With HSE06 hybrid DFT, we obtain for SnSrO3 (space group Imma, #74) (+2% biaxial strain in the (100) plane) (remark: doubtful: two programs disagree under PBEsol) an E_strain of 10.29 meV/atom.